Simulation summary

- amorphous HfO2, one Kr atom, at one cell's lowest site, centred 2.45 Å from the nearest atom of the undisturbed glass, closest contact Kr to O 2.68 Å: PBE0-D3(BJ) on r2SCAN+rVV10 geometries (remark: not checked against measurements; a learned potential made the glass) gas insertion energy E$_{ins}$ (w.r.t. the free gas, negative for binding) 1.25 eV
- reaction Zn(SH)(g) → Zn(g) + SH(g): ωB97M-V//ωB97X-D3(BJ) (remark: not checked against measurements) bond dissociation energy at 0 K 1.21 eV
- In-Ga-Zn oxide (amorphous, 5:1:6 metal atomic ratio), Zn atom (bonded to 4 O; 3.70 Å from the defect) at an O vacancy holding one H (charge +1; as H on metal; the missing O was bonded to 4 In; nearest metals In at 1.9 Å, In at 2.3 Å, In at 2.3 Å, In at 2.4 Å and In at 3.8 Å): LAK on r2SCAN geometries (remark: such values missed their lab check; a learned potential made the glass) ⁶⁷Zn NMR quadrupolar coupling parameter C_Q 17.0 MHz
- HfSiO4 (space group I41/amd), Ge on Hf's site, in its lowest form at each charge: DFT-HSE06 (remark: not checked against measurements) relaxation volume ΔV$_{rel}$ of the -2 charge state, Fermi energy at the valence band edge 11.7 Å³, V$_{rel}$ (q = -2, E$_{F}$ = CBM) 3.8 Å³, strain derivative of the defect formation energy, dE_f/dε, for biaxial tension in the (001) plane, q = -2, E$_{F}$ at the VBM -202 meV/%, strain derivative of the defect formation energy under uniaxial tension along [100], charge state -2, Fermi level at the VBM -96 meV/%
- SiH3SiH2 adsorbed on Ir(111) precovered with 13.6 F per nm², 1.03 nm² cell: optB88-vdW//rev-vdW-DF2 (remark: the same calculation in rev-vdW-DF2 missed its lab check on clean surfaces) formation energy relative to SiH$_{4}$(g) and H$_{2}$(g) -2.18 eV
- additional O atom in a-Ti$_{35}$Al$_{15}$N$_{50}$, in one cell, at the most stable site, with nearby atoms Al 1.78, Ti 1.95, Ti 2.37, Ti 2.45 Å away, without zero-point energy: DFT-r2SCAN (remark: not checked against measurements; a most stable site has a host atom moved to another place, and a lower one may have been missed; a learned potential made the glass) solution energy per atom at the most stable site relative to triplet O$_{2}$ gas -4.77 eV
- Al$_{2}$Cu (space group I4/mcm), H$_{i}$ migration: PBEsol on rescaled r2SCAN geometries (remark: not checked against measurements; in at least one functional the barrier is too small to resolve) diffusion barrier along [001] without ZPE correction 0.01 eV, migration energy E$_{m}$ along [001] including r2SCAN ZPE -0.02 eV
- gas-phase DEA reaction SiHBr$_{3}$ + e⁻ → SiBr$_{3}$ + H⁻: r2SCAN-D4//ωB97X-D3(BJ) (remark: not checked against measurements) thermodynamic energy threshold E$_{thr}$ at 0 K 2.83 eV
- wurtzite AlN (space group P63mc), vacancy of Al next to interstitial H, charge -1, spin 1/2, about Cs symmetry, nucleus: Al with 4 N at 1.87 to 1.93 Å, 1.87 Å from the atom with the most spin, mean of 2 alike: PBEsol on HSE06 geometries (remark: the isotropic part lacks core polarization) isotropic hyperfine parameter a for ²⁷Al -19.4 MHz, ²⁷Al dipolar hyperfine coupling b (A$_{∥}$ = a$_{iso}$ + 2b) 0.68 MHz
- amorphous In-Ga mixed oxide with a molar In-to-Ga ratio of 1:5, In atom (with a share of the trapped electrons; neighbours O at 2.10, 2.10, 2.37 and 2.57 Å; nearest metal In at 2.84 Å; 3.3 Å from the defect) at interstitial H (charge -1; as a hydroxyl; nearest metals Ga at 2.6 Å, Ga at 2.6 Å, In at 2.8 Å, Ga at 3.1 Å and Ga at 3.1 Å): LAK ΔSCF on r2SCAN geometries (remark: not checked against measurements; a learned potential made the glass; metals trap two of the electrons, and in HSE06 such forms are almost never as stable as charge +1; without the cell's charged background, about 0.2 eV higher per unit of positive charge) In 3d core-level binding energy shift relative to the In average in the defect-free film -0.56 eV
- asymmetric 61.9° grain boundary (1 -5 5)/(-7 -1 1) (Σ17) in L12 Al3Li: RPBE (remark: not checked against measurements; sensitive to the k-points) interfacial energy of the grain boundary 0.4 J/m^2
- Re (space group P6$_{3}$/mmc), W solute: PBEsol on r2SCAN geometries (remark: the same calculation in r2SCAN missed its lab check on differences between solutes) equilibrium activation enthalpy of vacancy-assisted diffusion, with its most stable site as the zero of energy 5.16 eV
- alpha-quartz SiO$_{2}$, substitutional iron impurity at the silicon site, charge -2, spin 2, about C2 symmetry, nucleus: Si with 4 O at 1.56 to 1.65 Å, 3.11 Å from the atom with the most spin, mean of 2 alike: PBEsol on HSE06 geometries (remark: the isotropic part lacks core polarization) ²⁹Si isotropic hyperfine coupling constant -4.76 MHz, anisotropic HF interaction constant b for ²⁹Si (defined by A∥ = a + 2b) -0.55 MHz
- In-Ga-Zn oxide (amorphous, 5:1:3 metal atomic ratio), O atom (bonded to 2 In and 2 Zn; 3.12 Å from the defect) at interstitial H (charge +1; as a hydroxyl; nearest metals In at 2.5 Å, In at 2.7 Å, Zn at 2.8 Å, In at 2.9 Å and In at 3.0 Å): LAK on r2SCAN geometries (remark: such values missed their lab check; a learned potential made the glass; the sign means little, as η is near 1) ¹⁷O QCC (C_Q) 2.84 MHz
- ZnO (space group P6$_{3}$mc), mixed threading dislocation, Burgers vector 1/3⟨11-23⟩, line along [0001], glide plane (1-100), core structure: 5/7 ring, dipole array with cores 18 Å apart: DFT-r2SCAN (remark: the same calculation in HSE06 missed its lab check) HOMO position above bulk E$_{v}$, bulk bandgap 1.26 eV 0.15 eV, energy of the lowest empty state with respect to the top of the bulk valence band, at a bulk energy gap of 1.26 eV 1.15 eV
- rock-salt TiC (space group Fm$\bar{3}$m), substitutional vanadium impurity at the titanium site: RPBE (remark: not checked against measurements) relaxation volume -2.9 Å³, dE_f/dε for biaxial strain in the (001) plane, tension positive 64 meV/%, formation energy change per unit tensile strain under [100] uniaxial stress 26 meV/%
- Sc,Ta-codoped polar orthorhombic HfO$_{2}$ (Pca2₁) with 6.25% Sc and 6.25% Ta on the cation sites, 0 GPa, Hf$_{28}$Sc$_{2}$Ta$_{2}$O$_{64}$ quasirandom supercell, single configuration, single domain, 1-axis on the long axis, 3-axis on the polarization vector as defined from cubic fluorite: r2SCAN+rVV10 clamped-ion piezoelectric coefficient e33 0.63 C/m², internal-strain part of the piezoelectric stress constant e33 -2.01 C/m², clamped-ion elastic stiffness constant c33 455 GPa
- gaseous Sc(OMe), name: methoxoscandium: binary-encounter-Bethe (BEB) theory on Hartree-Fock orbitals with an ωB97M-V threshold (remark: not checked against measurements; its ionization threshold is unsure; Hartree-Fock's electronic state may differ from DFT's) total electron impact ionisation cross-section at 8 eV 1.31 Å², total electron impact ionisation cross-section at 10 eV 2.50 Å², total electron impact ionisation cross-section at 12 eV 3.37 Å², total electron impact ionisation cross-section at 15 eV 4.59 Å², total electron impact ionisation cross-section at 20 eV 6.24 Å², total electron impact ionisation cross-section at 30 eV 8.24 Å²
- a-Si$_{3}$N$_{4}$ slab terminated by NH$_{2}$ (4.3 nm⁻²) and NH (4.3 nm⁻²), reaction [C2H3O2]* + Ru(tmm)(CO)3 → [C2H3O2]Ru(tmm)(CO)2* + CO (Ru(tmm)(CO)3 = tricarbonyl(trimethylenemethane)ruthenium) at a full inhibitor layer of acetic acid (bound by AcOH + NH2* → C2H3O2* + NH3; 4.3 per nm²), 1.16 nm² surface unit cell, gas-phase pressure of 10 Pa: transition-state theory on optB88-vdW//r2SCAN+rVV10 (remark: not checked against measurements; an unconfirmed saddle; its edge-sharing tetrahedra may be unusually reactive; one patch of a glass that a learned potential made; the slab has a lower form; with estimated vibrations) Arrhenius activation energy of the reaction from the adsorbed state at 250 °C 1.85 eV, lg(k/s⁻¹) for the reaction starting from the adsorbed state, 250 °C -4.4, log10 of the back-reaction rate constant in s⁻¹ at 250 °C 8.4, log10 of the probability of reaction per gas-surface collision at 250 °C -15.1
- phosphosilicate glass (PSG) with P:Si = 1:8 (Si$_{32}$P$_{4}$O$_{74}$ model), one CO2 molecule: transition-state theory on r2SCAN+rVV10 (remark: not checked against measurements; the glass is a bond-switching model; may hold only below about 10^4 Pa; uncertain by an order of magnitude or more; a real film may be far more permeable; in some cells what the saddle joins is unconfirmed, or the barrier is only a lower bound for its path) common logarithm of the infinite-dilution permeability in mol m⁻¹ s⁻¹ Pa⁻¹ at T = 25 °C (median of 5 supercells) -27.7
- gas-phase reaction RuCp2 + SiH(NH2)3 → RuHCp + Si(NH2)3(cyclo[CHCHCHCHCH]), second reactant: a molecular model of a hydride on nitride; surface modeled: silicon nitride: PW6B95-D3(BJ)//ωB97X-D3(BJ) (remark: not checked against measurements; the saddle lies below the separated products; another of the model's groups binds in the highest saddle, which may lie too low) singlet TS enthalpy relative to isolated reactants (T = 298 K) 212.6 kJ/mol
- the reaction Ti(N(CH3)2)2Cl2* → Ti(N(CH3)2)Cl2* + N(CH3)2* on N/Ti-terminated TiN(100): harmonic transition-state theory on rev-vdW-DF2 (remark: this method missed its lab check on barriers) log10(k$_{f}$/s⁻¹) at 200 °C -3.3, log10(k$_{f}$/s⁻¹) at 300 °C -0.3, log10(k$_{f}$/s⁻¹) at 400 °C 1.8, log10 of the reverse rate constant in s⁻¹ at 300 °C, per site at unit coverages 6.3, log10 γ at 300 °C, γ = reaction probability per gas-surface collision 0.0
- NiAl (space group Pm-3m), step along [001] on the (110) surface, unreconstructed, one layer high, from the vicinal (210) surface with terraces 6.1 Å wide, lowest-energy edge termination in PBEsol at midway chemical potentials, whose least coordinated atom is Al with 8 neighbours, with 0.5 more Al atoms per period than the crystal and its terraces would have: RPBE on rescaled PBEsol geometries (remark: such dipoles came out smaller than the few measured ones) step dipole moment per repeat unit (positive when it reduces the work function) 0.200 D
- 4H-SiC, substitutional yttrium impurity at the silicon site, 4H polytype, charge 0, spin 1/2, on the quasi-cubic site of Si, about Cs symmetry, nucleus: C with 3 Si at 1.81 to 1.83 Å and 1 Y at 2.20 Å, 3.77 Å from the atom with the most spin, mean of 2 alike: DD-PBE0 on HSE06 geometries isotropic HFCC for ¹³C 2.90 MHz, dipolar ¹³C hyperfine coupling constant T (A∥ = a$_{iso}$ + 2T) 4.91 MHz, atomic spin population (Voronoi partitioning) 0.049 electrons
- process SiHClBr$_{2}$(g) + e⁻ → SiHClBr(g) + Br⁺(g) + 2e⁻: r2SCAN-D4//ωB97X-D3(BJ) (remark: not checked against measurements) thermodynamic energy threshold E$_{thr}$ at 0 K 15.65 eV
- amorphous InGaZnO4 of low density (4.75 g/cm³), Ga atom (bonded to 4 O at 1.83 to 1.86 Å) (the lower in coupling of 2 such), defect-free, quenched sample 8: HSE06 on r2SCAN geometries (remark: such values missed their lab check; a learned potential made the glass) C_Q (e²qQ/h) of ⁷¹Ga -17.4 MHz
- isolated neutral Lu–Pt atom pair, in the lowest electronic state located: scalar-relativistic r2SCAN HOMO level at 1 Å separation -3.44 eV, HOMO level at 1.1 Å separation -3.33 eV, HOMO level at 1.2 Å separation -3.20 eV, HOMO level at 1.3 Å separation -3.28 eV, HOMO level at 1.4 Å separation -3.32 eV, HOMO level at 1.5 Å separation -3.36 eV
- gas-phase reaction NiCl2(tmeda) → NiCl2 + tmeda, tmeda: tetramethylethylenediamine: CCSD(T)//PBE0-D3(BJ) (remark: not checked against measurements; the program warned about an electronic state) bond dissociation enthalpy, ΔH_298 273.7 kJ/mol
- aqueous [MoOF6]²⁻, pentagonal bipyramidal, singlet: B3LYP-D4/C-PCM with 12 explicit outer waters av. Mo–F bond distance 1.983 Å, average Mo–O distance to the oxo ligands 1.673 Å, n$_{HB}$ donated to outer-shell waters 0.00, number of hydrogen bonds donated to the solute by outer-shell water molecules 7
- SiH(NH$_{2}$)$_{2}$–NHSiH$_{3}$ + HF/H$_{3}$O⁺ reaction in water (Si–N cleavage, cluster model of H-rich nitride or polysilazane), reactants plus 3 explicit H2O, preformed etchant complex conc. 1 M, associative mechanism: B3LYP-D4/C-PCM (remark: this method missed its lab check; probably overstates the barrier, as another protonated group would leave first; ωB97M-V's Si-N barriers are far below those from measured etch rates) Gibbs energy change at 25 °C on going from the structure at the foot of the ωB97M-V barrier to the one at its top 36.7 kJ/mol
- diamond-structure Si (Fd-3m) in which Sn replaces 0.463% of the atoms (N_Sn = 2.3×10²⁰ cm⁻³), non-SOC calculation, ordered array of neutral impurities, host at its undoped r2SCAN lattice constants: DFT-r2SCAN (remark: the same calculation in HSE06 missed its lab check) theoretical E$_{g}$(doped) − E$_{g}$(undoped), taken between host-like band edges -0.010 eV
- AlOs (space group Pm$\bar{3}$m), aluminum vacancy: r2SCAN + dilute-defect thermodynamics (remark: not checked against measurements) low-T effective defect formation energy, E$_{f}$^eff, for the on-stoichiometry crystal 3.53 eV